Relaxed structures from a DFT study of an adlayer of NH2 on Ir(100)

They can include metastable forms and reference structures, such as a clean host or a free molecule. Learned potentials proposed many of the starting structures, and made any amorphous part.

A slab (H16Ir80N8), relaxed in rev-vdW-DF2 with the first 48 atoms held:
104
Lattice="10.9144 0 0 0 10.9144 0 0 0 25" pbc="T T F"
Ir 0 0 6
Ir 2.729 0 6
Ir 5.457 0 6
Ir 8.186 0 6
Ir 0 2.729 6
Ir 2.729 2.729 6
Ir 5.457 2.729 6
Ir 8.186 2.729 6
Ir 0 5.457 6
Ir 2.729 5.457 6
Ir 5.457 5.457 6
Ir 8.186 5.457 6
Ir 0 8.186 6
Ir 2.729 8.186 6
Ir 5.457 8.186 6
Ir 8.186 8.186 6
Ir 1.364 1.364 7.929
Ir 4.093 1.364 7.929
Ir 6.822 1.364 7.929
Ir 9.55 1.364 7.929
Ir 1.364 4.093 7.929
Ir 4.093 4.093 7.929
Ir 6.822 4.093 7.929
Ir 9.55 4.093 7.929
Ir 1.364 6.822 7.929
Ir 4.093 6.822 7.929
Ir 6.822 6.822 7.929
Ir 9.55 6.822 7.929
Ir 1.364 9.55 7.929
Ir 4.093 9.55 7.929
Ir 6.822 9.55 7.929
Ir 9.55 9.55 7.929
Ir 0 0 9.859
Ir 2.729 0 9.859
Ir 5.457 0 9.859
Ir 8.186 0 9.859
Ir 0 2.729 9.859
Ir 2.729 2.729 9.859
Ir 5.457 2.729 9.859
Ir 8.186 2.729 9.859
Ir 0 5.457 9.859
Ir 2.729 5.457 9.859
Ir 5.457 5.457 9.859
Ir 8.186 5.457 9.859
Ir 0 8.186 9.859
Ir 2.729 8.186 9.859
Ir 5.457 8.186 9.859
Ir 8.186 8.186 9.859
Ir 1.364 1.372 11.808
Ir 4.093 1.355 11.807
Ir 6.822 1.373 11.808
Ir 9.55 1.355 11.807
Ir 1.364 4.083 11.807
Ir 4.093 4.101 11.808
Ir 6.822 4.083 11.807
Ir 9.55 4.101 11.808
Ir 1.364 6.83 11.808
Ir 4.093 6.812 11.807
Ir 6.822 6.83 11.808
Ir 9.55 6.812 11.807
Ir 1.364 9.54 11.807
Ir 6.822 9.54 11.807
Ir 4.093 9.558 11.808
Ir 9.55 9.558 11.808
Ir 8.231 -0.001 13.692
Ir 0.046 2.728 13.692
Ir 2.683 2.728 13.691
Ir 5.503 2.728 13.692
Ir 8.14 2.728 13.691
Ir 2.774 5.456 13.692
Ir 5.412 5.456 13.691
Ir 8.231 5.456 13.692
Ir 10.869 5.456 13.691
Ir 0.046 8.185 13.692
Ir 2.683 8.185 13.691
Ir 5.503 8.185 13.692
Ir 8.14 8.185 13.691
Ir 2.774 10.913 13.692
Ir 5.412 10.913 13.691
Ir 10.869 10.913 13.691
N 1.364 0.001 15.23
N 6.821 0 15.23
N 4.092 2.729 15.23
N 9.549 2.729 15.23
N 1.363 5.458 15.23
N 6.821 5.458 15.23
N 4.092 8.186 15.23
N 9.55 8.186 15.23
H 6.822 0.85 15.8
H 1.364 0.85 15.8
H 4.093 1.879 15.799
H 9.55 1.879 15.799
H 4.093 3.579 15.8
H 9.55 3.578 15.8
H 1.364 4.608 15.8
H 6.822 4.608 15.8
H 1.364 6.307 15.8
H 6.822 6.307 15.8
H 4.093 7.337 15.8
H 9.55 7.337 15.8
H 4.093 9.036 15.8
H 9.55 9.036 15.8
H 1.364 10.065 15.8
H 6.822 10.065 15.799

A slab (H16Ir80N8), relaxed in rev-vdW-DF2 with the first 48 atoms held:
104
Lattice="10.9144 0 0 0 10.9144 0 0 0 25" pbc="T T F"
Ir 0 0 6
Ir 2.729 0 6
Ir 5.457 0 6
Ir 8.186 0 6
Ir 0 2.729 6
Ir 2.729 2.729 6
Ir 5.457 2.729 6
Ir 8.186 2.729 6
Ir 0 5.457 6
Ir 2.729 5.457 6
Ir 5.457 5.457 6
Ir 8.186 5.457 6
Ir 0 8.186 6
Ir 2.729 8.186 6
Ir 5.457 8.186 6
Ir 8.186 8.186 6
Ir 1.364 1.364 7.929
Ir 4.093 1.364 7.929
Ir 6.822 1.364 7.929
Ir 9.55 1.364 7.929
Ir 1.364 4.093 7.929
Ir 4.093 4.093 7.929
Ir 6.822 4.093 7.929
Ir 9.55 4.093 7.929
Ir 1.364 6.822 7.929
Ir 4.093 6.822 7.929
Ir 6.822 6.822 7.929
Ir 9.55 6.822 7.929
Ir 1.364 9.55 7.929
Ir 4.093 9.55 7.929
Ir 6.822 9.55 7.929
Ir 9.55 9.55 7.929
Ir 0 0 9.859
Ir 2.729 0 9.859
Ir 5.457 0 9.859
Ir 8.186 0 9.859
Ir 0 2.729 9.859
Ir 2.729 2.729 9.859
Ir 5.457 2.729 9.859
Ir 8.186 2.729 9.859
Ir 0 5.457 9.859
Ir 2.729 5.457 9.859
Ir 5.457 5.457 9.859
Ir 8.186 5.457 9.859
Ir 0 8.186 9.859
Ir 2.729 8.186 9.859
Ir 5.457 8.186 9.859
Ir 8.186 8.186 9.859
Ir 4.08 1.337 11.812
Ir 1.379 1.392 11.812
Ir 6.794 1.351 11.812
Ir 9.578 1.379 11.812
Ir 1.392 4.107 11.812
Ir 4.107 4.121 11.812
Ir 6.808 4.066 11.812
Ir 9.523 4.08 11.812
Ir 1.337 6.809 11.812
Ir 4.121 6.836 11.812
Ir 6.836 6.85 11.812
Ir 9.537 6.795 11.812
Ir 1.351 9.523 11.812
Ir 4.066 9.537 11.812
Ir 6.849 9.564 11.812
Ir 9.564 9.578 11.812
Ir 5.447 0.027 13.687
Ir 10.889 0.011 13.687
Ir 0.01 2.704 13.687
Ir 2.703 2.739 13.687
Ir 5.484 2.72 13.687
Ir 8.176 2.755 13.687
Ir 2.739 5.432 13.686
Ir 8.212 5.448 13.687
Ir 5.431 5.468 13.687
Ir 10.905 5.484 13.687
Ir 0.026 8.177 13.687
Ir 2.719 8.213 13.687
Ir 5.467 8.161 13.687
Ir 8.161 8.196 13.687
Ir 2.755 10.905 13.687
Ir 8.196 10.89 13.686
N 1.365 0.002 15.246
N 8.187 1.365 15.246
N 4.094 2.731 15.245
N 0.002 4.094 15.246
N 6.822 5.459 15.245
N 2.728 6.822 15.245
N 9.55 8.187 15.246
N 5.46 9.551 15.245
H 1.369 0.851 15.815
H 7.34 1.361 15.819
H 9.036 1.37 15.816
H 4.09 1.884 15.819
H 4.099 3.58 15.816
H 0.851 4.098 15.816
H 10.069 4.09 15.818
H 6.819 4.612 15.818
H 6.827 6.308 15.816
H 1.881 6.819 15.817
H 3.577 6.827 15.817
H 9.545 7.34 15.818
H 9.555 9.036 15.816
H 4.613 9.547 15.819
H 6.309 9.555 15.815
H 1.363 10.069 15.819

A slab (H16Ir80N8), relaxed in rev-vdW-DF2 with the first 48 atoms held:
104
Lattice="10.9144 0 0 0 10.9144 0 0 0 25" pbc="T T F"
Ir 0 0 6
Ir 2.729 0 6
Ir 5.457 0 6
Ir 8.186 0 6
Ir 0 2.729 6
Ir 2.729 2.729 6
Ir 5.457 2.729 6
Ir 8.186 2.729 6
Ir 0 5.457 6
Ir 2.729 5.457 6
Ir 5.457 5.457 6
Ir 8.186 5.457 6
Ir 0 8.186 6
Ir 2.729 8.186 6
Ir 5.457 8.186 6
Ir 8.186 8.186 6
Ir 1.364 1.364 7.929
Ir 4.093 1.364 7.929
Ir 6.822 1.364 7.929
Ir 9.55 1.364 7.929
Ir 1.364 4.093 7.929
Ir 4.093 4.093 7.929
Ir 6.822 4.093 7.929
Ir 9.55 4.093 7.929
Ir 1.364 6.822 7.929
Ir 4.093 6.822 7.929
Ir 6.822 6.822 7.929
Ir 9.55 6.822 7.929
Ir 1.364 9.55 7.929
Ir 4.093 9.55 7.929
Ir 6.822 9.55 7.929
Ir 9.55 9.55 7.929
Ir 0 0 9.859
Ir 2.729 0 9.859
Ir 5.457 0 9.859
Ir 8.186 0 9.859
Ir 0 2.729 9.859
Ir 2.729 2.729 9.859
Ir 5.457 2.729 9.859
Ir 8.186 2.729 9.859
Ir 0 5.457 9.859
Ir 2.729 5.457 9.859
Ir 5.457 5.457 9.859
Ir 8.186 5.457 9.859
Ir 0 8.186 9.859
Ir 2.729 8.186 9.859
Ir 5.457 8.186 9.859
Ir 8.186 8.186 9.859
Ir 9.546 1.349 11.818
Ir 1.379 1.358 11.792
Ir 4.091 1.389 11.809
Ir 6.804 1.358 11.833
Ir 1.349 4.099 11.792
Ir 4.097 4.108 11.818
Ir 6.838 4.099 11.833
Ir 9.551 4.068 11.81
Ir 1.35 6.815 11.792
Ir 4.097 6.806 11.818
Ir 6.839 6.815 11.833
Ir 9.552 6.847 11.809
Ir 4.091 9.525 11.81
Ir 1.379 9.556 11.792
Ir 6.804 9.557 11.833
Ir 9.546 9.565 11.818
Ir 0.021 0 13.607
Ir 2.707 5.457 13.607
Ir 2.669 0 13.691
Ir 5.458 0 13.688
Ir 2.749 2.744 13.681
Ir 5.444 2.686 13.684
Ir 10.894 2.713 13.681
Ir 8.199 2.771 13.684
Ir 0.06 5.457 13.691
Ir 8.185 5.457 13.688
Ir 8.199 8.143 13.684
Ir 2.749 8.17 13.682
Ir 5.444 8.229 13.684
Ir 10.894 8.201 13.681
Ir 8.202 0 13.809
Ir 5.441 5.457 13.809
N 1.364 2.728 15.245
N 9.596 5.455 15.245
N 1.364 8.184 15.245
N 4.047 10.912 15.245
N 8.187 1.485 15.294
N 5.452 3.972 15.294
N 5.459 6.942 15.294
N 8.194 9.429 15.294
H 4.06 0.844 15.819
H 1.37 1.878 15.813
H 1.359 3.578 15.813
H 9.583 4.606 15.814
H 9.583 6.301 15.819
H 1.359 7.333 15.812
H 1.37 9.034 15.815
H 4.061 10.063 15.814
H 7.332 1.469 15.857
H 9.03 1.474 15.874
H 4.607 3.983 15.871
H 6.305 3.989 15.86
H 4.618 6.931 15.877
H 6.316 6.926 15.855
H 7.343 9.446 15.863
H 9.041 9.44 15.868

A slab (H16Ir80N8), relaxed in rev-vdW-DF2 with the first 48 atoms held:
104
Lattice="10.9144 0 0 0 10.9144 0 0 0 25" pbc="T T F"
Ir 0 0 6
Ir 2.729 0 6
Ir 5.457 0 6
Ir 8.186 0 6
Ir 0 2.729 6
Ir 2.729 2.729 6
Ir 5.457 2.729 6
Ir 8.186 2.729 6
Ir 0 5.457 6
Ir 2.729 5.457 6
Ir 5.457 5.457 6
Ir 8.186 5.457 6
Ir 0 8.186 6
Ir 2.729 8.186 6
Ir 5.457 8.186 6
Ir 8.186 8.186 6
Ir 1.364 1.364 7.929
Ir 4.093 1.364 7.929
Ir 6.822 1.364 7.929
Ir 9.55 1.364 7.929
Ir 1.364 4.093 7.929
Ir 4.093 4.093 7.929
Ir 6.822 4.093 7.929
Ir 9.55 4.093 7.929
Ir 1.364 6.822 7.929
Ir 4.093 6.822 7.929
Ir 6.822 6.822 7.929
Ir 9.55 6.822 7.929
Ir 1.364 9.55 7.929
Ir 4.093 9.55 7.929
Ir 6.822 9.55 7.929
Ir 9.55 9.55 7.929
Ir 0 0 9.859
Ir 2.729 0 9.859
Ir 5.457 0 9.859
Ir 8.186 0 9.859
Ir 0 2.729 9.859
Ir 2.729 2.729 9.859
Ir 5.457 2.729 9.859
Ir 8.186 2.729 9.859
Ir 0 5.457 9.859
Ir 2.729 5.457 9.859
Ir 5.457 5.457 9.859
Ir 8.186 5.457 9.859
Ir 0 8.186 9.859
Ir 2.729 8.186 9.859
Ir 5.457 8.186 9.859
Ir 8.186 8.186 9.859
Ir 9.54 1.333 11.807
Ir 1.339 1.35 11.811
Ir 4.117 1.373 11.808
Ir 6.834 1.392 11.812
Ir 1.35 4.073 11.818
Ir 4.056 4.084 11.807
Ir 6.837 4.098 11.797
Ir 9.577 4.107 11.787
Ir 1.376 6.849 11.81
Ir 4.093 6.802 11.827
Ir 6.796 6.806 11.824
Ir 9.564 6.841 11.813
Ir 6.806 9.533 11.812
Ir 9.519 9.543 11.81
Ir 1.391 9.559 11.818
Ir 4.118 9.56 11.837
Ir 8.202 5.447 13.594
Ir 5.426 0.025 13.692
Ir 8.22 0.005 13.688
Ir 10.906 0.032 13.691
Ir 0.023 2.722 13.684
Ir 5.464 2.71 13.677
Ir 2.717 2.755 13.687
Ir 8.164 2.753 13.675
Ir 2.749 5.447 13.689
Ir 5.46 5.455 13.684
Ir 10.86 5.469 13.697
Ir 0.002 8.159 13.687
Ir 2.686 8.191 13.686
Ir 8.235 8.169 13.676
Ir 2.739 10.893 13.689
Ir 5.465 8.175 13.818
N 6.828 0.154 15.241
N 2.725 1.37 15.249
N 9.545 2.759 15.242
N 1.345 5.453 15.24
N 0.015 9.555 15.243
N 5.469 4.075 15.254
N 6.962 7.959 15.283
N 3.975 8.183 15.295
H 6.832 1.078 15.68
H 6.971 7.008 15.667
H 1.875 1.365 15.817
H 3.571 1.375 15.823
H 9.539 1.919 15.826
H 9.55 3.618 15.797
H 4.621 4.08 15.826
H 6.319 4.082 15.821
H 1.342 4.604 15.81
H 1.331 6.3 15.815
H 0.87 9.549 15.803
H 10.09 9.533 15.825
H 3.977 7.333 15.866
H 3.977 9.031 15.868
H 6.796 10.349 15.967
H 6.994 8.633 16.054

A slab (H18Ir80N9), relaxed in rev-vdW-DF2 with the first 48 atoms held:
107
Lattice="10.9144 0 0 0 10.9144 0 0 0 25" pbc="T T F"
Ir 0 0 6
Ir 2.729 0 6
Ir 5.457 0 6
Ir 8.186 0 6
Ir 0 2.729 6
Ir 2.729 2.729 6
Ir 5.457 2.729 6
Ir 8.186 2.729 6
Ir 0 5.457 6
Ir 2.729 5.457 6
Ir 5.457 5.457 6
Ir 8.186 5.457 6
Ir 0 8.186 6
Ir 2.729 8.186 6
Ir 5.457 8.186 6
Ir 8.186 8.186 6
Ir 1.364 1.364 7.929
Ir 4.093 1.364 7.929
Ir 6.822 1.364 7.929
Ir 9.55 1.364 7.929
Ir 1.364 4.093 7.929
Ir 4.093 4.093 7.929
Ir 6.822 4.093 7.929
Ir 9.55 4.093 7.929
Ir 1.364 6.822 7.929
Ir 4.093 6.822 7.929
Ir 6.822 6.822 7.929
Ir 9.55 6.822 7.929
Ir 1.364 9.55 7.929
Ir 4.093 9.55 7.929
Ir 6.822 9.55 7.929
Ir 9.55 9.55 7.929
Ir 0 0 9.859
Ir 2.729 0 9.859
Ir 5.457 0 9.859
Ir 8.186 0 9.859
Ir 0 2.729 9.859
Ir 2.729 2.729 9.859
Ir 5.457 2.729 9.859
Ir 8.186 2.729 9.859
Ir 0 5.457 9.859
Ir 2.729 5.457 9.859
Ir 5.457 5.457 9.859
Ir 8.186 5.457 9.859
Ir 0 8.186 9.859
Ir 2.729 8.186 9.859
Ir 5.457 8.186 9.859
Ir 8.186 8.186 9.859
Ir 9.54 1.332 11.807
Ir 1.341 1.354 11.803
Ir 4.116 1.374 11.803
Ir 6.832 1.395 11.807
Ir 1.339 4.083 11.833
Ir 4.057 4.084 11.802
Ir 6.853 4.1 11.805
Ir 9.575 4.107 11.794
Ir 1.363 6.84 11.819
Ir 4.095 6.802 11.819
Ir 6.808 6.8 11.824
Ir 9.564 6.842 11.824
Ir 6.797 9.535 11.794
Ir 9.52 9.543 11.805
Ir 1.4 9.559 11.802
Ir 4.119 9.559 11.833
Ir 5.424 0.023 13.688
Ir 10.913 0.024 13.677
Ir 0.034 2.704 13.688
Ir 2.718 2.75 13.684
Ir 5.459 2.703 13.677
Ir 8.156 2.732 13.674
Ir 2.773 5.448 13.681
Ir 8.145 5.444 13.664
Ir 5.45 5.457 13.678
Ir 0.009 8.184 13.678
Ir 2.685 8.193 13.681
Ir 8.228 8.197 13.664
Ir 2.74 10.892 13.684
Ir 8.217 10.909 13.674
Ir 10.913 5.46 13.807
Ir 5.459 8.181 13.806
N 6.829 0.154 15.234
N 2.73 1.363 15.247
N 9.543 2.573 15.234
N 5.44 4.07 15.248
N 0.019 9.572 15.248
N 1.483 5.454 15.29
N 9.418 5.662 15.279
N 6.954 7.98 15.279
N 3.975 8.187 15.29
H 6.834 1.082 15.666
H 9.539 1.645 15.666
H 9.438 6.611 15.665
H 6.934 7.031 15.666
H 1.882 1.36 15.819
H 3.579 1.368 15.817
H 4.585 4.075 15.809
H 6.282 4.076 15.828
H 0.876 9.566 15.807
H 10.093 9.566 15.829
H 1.479 4.604 15.862
H 1.474 6.303 15.862
H 3.985 7.337 15.861
H 3.978 9.036 15.862
H 9.575 3.287 15.966
H 9.411 4.984 16.048
H 6.96 8.659 16.047
H 6.797 10.355 15.967

A slab (H18Ir80N9), relaxed in rev-vdW-DF2 with the first 48 atoms held:
107
Lattice="10.9144 0 0 0 10.9144 0 0 0 25" pbc="T T F"
Ir 0 0 6
Ir 2.729 0 6
Ir 5.457 0 6
Ir 8.186 0 6
Ir 0 2.729 6
Ir 2.729 2.729 6
Ir 5.457 2.729 6
Ir 8.186 2.729 6
Ir 0 5.457 6
Ir 2.729 5.457 6
Ir 5.457 5.457 6
Ir 8.186 5.457 6
Ir 0 8.186 6
Ir 2.729 8.186 6
Ir 5.457 8.186 6
Ir 8.186 8.186 6
Ir 1.364 1.364 7.929
Ir 4.093 1.364 7.929
Ir 6.822 1.364 7.929
Ir 9.55 1.364 7.929
Ir 1.364 4.093 7.929
Ir 4.093 4.093 7.929
Ir 6.822 4.093 7.929
Ir 9.55 4.093 7.929
Ir 1.364 6.822 7.929
Ir 4.093 6.822 7.929
Ir 6.822 6.822 7.929
Ir 9.55 6.822 7.929
Ir 1.364 9.55 7.929
Ir 4.093 9.55 7.929
Ir 6.822 9.55 7.929
Ir 9.55 9.55 7.929
Ir 0 0 9.859
Ir 2.729 0 9.859
Ir 5.457 0 9.859
Ir 8.186 0 9.859
Ir 0 2.729 9.859
Ir 2.729 2.729 9.859
Ir 5.457 2.729 9.859
Ir 8.186 2.729 9.859
Ir 0 5.457 9.859
Ir 2.729 5.457 9.859
Ir 5.457 5.457 9.859
Ir 8.186 5.457 9.859
Ir 0 8.186 9.859
Ir 2.729 8.186 9.859
Ir 5.457 8.186 9.859
Ir 8.186 8.186 9.859
Ir 4.099 1.346 11.796
Ir 9.543 1.346 11.796
Ir 1.364 1.372 11.807
Ir 6.821 1.371 11.801
Ir 1.364 4.084 11.807
Ir 4.099 4.11 11.796
Ir 6.821 4.085 11.801
Ir 9.543 4.11 11.796
Ir 1.364 6.832 11.822
Ir 4.074 6.821 11.823
Ir 6.821 6.826 11.79
Ir 9.568 6.82 11.822
Ir 1.364 9.54 11.822
Ir 6.821 9.545 11.79
Ir 4.074 9.55 11.823
Ir 9.568 9.551 11.823
Ir 2.78 0.022 13.699
Ir 5.417 0.002 13.691
Ir 8.225 0.002 13.691
Ir 10.862 0.022 13.698
Ir 0.028 2.728 13.659
Ir 2.7 2.728 13.66
Ir 5.506 2.727 13.686
Ir 8.136 2.728 13.686
Ir 2.78 5.434 13.698
Ir 10.862 5.434 13.698
Ir 5.417 5.453 13.691
Ir 8.225 5.453 13.691
Ir 5.539 8.185 13.682
Ir 8.102 8.185 13.681
Ir 2.782 8.185 13.791
Ir 10.859 8.185 13.79
N 6.822 -0.001 15.235
N 1.364 0.276 15.227
N 4.096 2.729 15.222
N 9.547 2.729 15.222
N 1.364 5.18 15.226
N 6.821 5.453 15.234
N 1.361 8.185 15.289
N 4.256 8.183 15.281
N 9.385 8.188 15.28
H 1.364 1.251 15.547
H 1.362 4.205 15.546
H 6.822 0.849 15.805
H 4.092 1.878 15.791
H 9.551 1.878 15.791
H 4.092 3.58 15.789
H 9.552 3.58 15.79
H 6.822 4.601 15.801
H 6.821 6.301 15.806
H 4.237 7.329 15.845
H 9.405 7.336 15.849
H 4.236 9.035 15.849
H 9.403 9.043 15.845
H 6.822 10.064 15.804
H 1.36 7.368 15.9
H 1.357 9.003 15.899
H 1.365 5.786 16.054
H 1.366 10.586 16.055

A slab (H18Ir80N9), relaxed in rev-vdW-DF2 with the first 48 atoms held:
107
Lattice="10.9144 0 0 0 10.9144 0 0 0 25" pbc="T T F"
Ir 0 0 6
Ir 2.729 0 6
Ir 5.457 0 6
Ir 8.186 0 6
Ir 0 2.729 6
Ir 2.729 2.729 6
Ir 5.457 2.729 6
Ir 8.186 2.729 6
Ir 0 5.457 6
Ir 2.729 5.457 6
Ir 5.457 5.457 6
Ir 8.186 5.457 6
Ir 0 8.186 6
Ir 2.729 8.186 6
Ir 5.457 8.186 6
Ir 8.186 8.186 6
Ir 1.364 1.364 7.929
Ir 4.093 1.364 7.929
Ir 6.822 1.364 7.929
Ir 9.55 1.364 7.929
Ir 1.364 4.093 7.929
Ir 4.093 4.093 7.929
Ir 6.822 4.093 7.929
Ir 9.55 4.093 7.929
Ir 1.364 6.822 7.929
Ir 4.093 6.822 7.929
Ir 6.822 6.822 7.929
Ir 9.55 6.822 7.929
Ir 1.364 9.55 7.929
Ir 4.093 9.55 7.929
Ir 6.822 9.55 7.929
Ir 9.55 9.55 7.929
Ir 0 0 9.859
Ir 2.729 0 9.859
Ir 5.457 0 9.859
Ir 8.186 0 9.859
Ir 0 2.729 9.859
Ir 2.729 2.729 9.859
Ir 5.457 2.729 9.859
Ir 8.186 2.729 9.859
Ir 0 5.457 9.859
Ir 2.729 5.457 9.859
Ir 5.457 5.457 9.859
Ir 8.186 5.457 9.859
Ir 0 8.186 9.859
Ir 2.729 8.186 9.859
Ir 5.457 8.186 9.859
Ir 8.186 8.186 9.859
Ir 9.553 1.348 11.79
Ir 1.341 1.355 11.804
Ir 4.101 1.379 11.799
Ir 6.832 1.394 11.817
Ir 1.343 4.086 11.829
Ir 4.078 4.072 11.832
Ir 6.845 4.087 11.825
Ir 9.567 4.118 11.794
Ir 1.364 6.838 11.819
Ir 4.096 6.802 11.824
Ir 6.808 6.803 11.819
Ir 9.56 6.84 11.826
Ir 6.79 9.549 11.804
Ir 9.535 9.531 11.779
Ir 1.404 9.553 11.797
Ir 4.11 9.566 11.83
Ir 8.196 10.905 13.572
Ir 10.895 0.021 13.663
Ir 0.024 2.707 13.679
Ir 8.18 2.714 13.678
Ir 2.704 2.753 13.69
Ir 2.766 5.45 13.683
Ir 5.456 5.483 13.683
Ir 8.144 5.457 13.676
Ir 0.003 8.187 13.674
Ir 2.679 8.193 13.683
Ir 8.231 8.214 13.665
Ir 2.725 10.883 13.684
Ir 5.471 10.884 13.673
Ir 5.462 2.713 13.818
Ir 10.908 5.464 13.811
Ir 5.462 8.184 13.791
N 2.576 1.354 15.244
N 9.562 2.553 15.245
N 10.903 9.578 15.242
N 5.693 1.231 15.29
N 5.435 4.193 15.294
N 1.478 5.46 15.294
N 9.416 5.661 15.289
N 3.976 8.171 15.281
N 6.951 8.2 15.279
H 6.646 1.236 15.667
H 1.653 1.353 15.685
H 9.552 1.621 15.668
H 9.439 6.607 15.683
H 3.993 7.314 15.843
H 0.838 9.575 15.812
H 10.054 9.568 15.811
H 4.577 4.2 15.853
H 6.275 4.192 15.879
H 1.474 4.614 15.87
H 1.469 6.312 15.862
H 6.94 7.35 15.851
H 3.991 9.012 15.864
H 6.937 9.048 15.851
H 3.299 1.385 15.967
H 9.584 3.263 15.981
H 5.02 1.208 16.063
H 9.409 4.976 16.051

A slab (H18Ir80N9), relaxed in rev-vdW-DF2 with the first 48 atoms held:
107
Lattice="10.9144 0 0 0 10.9144 0 0 0 25" pbc="T T F"
Ir 0 0 6
Ir 2.729 0 6
Ir 5.457 0 6
Ir 8.186 0 6
Ir 0 2.729 6
Ir 2.729 2.729 6
Ir 5.457 2.729 6
Ir 8.186 2.729 6
Ir 0 5.457 6
Ir 2.729 5.457 6
Ir 5.457 5.457 6
Ir 8.186 5.457 6
Ir 0 8.186 6
Ir 2.729 8.186 6
Ir 5.457 8.186 6
Ir 8.186 8.186 6
Ir 1.364 1.364 7.929
Ir 4.093 1.364 7.929
Ir 6.822 1.364 7.929
Ir 9.55 1.364 7.929
Ir 1.364 4.093 7.929
Ir 4.093 4.093 7.929
Ir 6.822 4.093 7.929
Ir 9.55 4.093 7.929
Ir 1.364 6.822 7.929
Ir 4.093 6.822 7.929
Ir 6.822 6.822 7.929
Ir 9.55 6.822 7.929
Ir 1.364 9.55 7.929
Ir 4.093 9.55 7.929
Ir 6.822 9.55 7.929
Ir 9.55 9.55 7.929
Ir 0 0 9.859
Ir 2.729 0 9.859
Ir 5.457 0 9.859
Ir 8.186 0 9.859
Ir 0 2.729 9.859
Ir 2.729 2.729 9.859
Ir 5.457 2.729 9.859
Ir 8.186 2.729 9.859
Ir 0 5.457 9.859
Ir 2.729 5.457 9.859
Ir 5.457 5.457 9.859
Ir 8.186 5.457 9.859
Ir 0 8.186 9.859
Ir 2.729 8.186 9.859
Ir 5.457 8.186 9.859
Ir 8.186 8.186 9.859
Ir 4.1 1.332 11.798
Ir 1.38 1.371 11.79
Ir 6.806 1.369 11.826
Ir 9.541 1.373 11.804
Ir 1.38 4.086 11.79
Ir 4.1 4.125 11.798
Ir 6.806 4.088 11.826
Ir 9.541 4.085 11.804
Ir 1.35 6.823 11.798
Ir 4.082 6.839 11.829
Ir 6.839 6.827 11.824
Ir 9.568 6.808 11.826
Ir 1.35 9.548 11.798
Ir 4.082 9.533 11.829
Ir 6.839 9.544 11.823
Ir 9.568 9.563 11.826
Ir 0.009 2.729 13.58
Ir 2.753 0.01 13.68
Ir 10.886 0.033 13.683
Ir 5.45 0.05 13.684
Ir 2.685 2.729 13.656
Ir 5.464 2.729 13.682
Ir 2.754 5.447 13.68
Ir 5.451 5.407 13.684
Ir 10.886 5.424 13.683
Ir 8.197 5.495 13.68
Ir 2.77 8.185 13.666
Ir 8.158 8.186 13.682
Ir 8.197 10.877 13.679
Ir 8.2 2.729 13.803
Ir -0.001 8.186 13.812
Ir 5.461 8.186 13.792
N 1.358 0.284 15.236
N 4.049 2.727 15.231
N 1.358 5.172 15.235
N 8.191 1.247 15.29
N 8.19 4.21 15.291
N 5.475 6.7 15.284
N 1.499 8.185 15.277
N 9.444 8.191 15.297
N 5.477 9.672 15.285
H 1.357 1.258 15.557
H 1.356 4.198 15.555
H 4.059 1.878 15.802
H 4.059 3.575 15.804
H 6.332 6.716 15.846
H 6.334 9.656 15.844
H 7.338 1.267 15.856
H 9.036 1.262 15.867
H 7.337 4.19 15.856
H 9.035 4.195 15.868
H 4.635 6.714 15.868
H 9.438 7.344 15.872
H 1.53 7.364 15.88
H 1.532 9.006 15.881
H 9.438 9.044 15.863
H 4.638 9.658 15.871
H 1.302 5.779 16.061
H 1.302 10.59 16.061
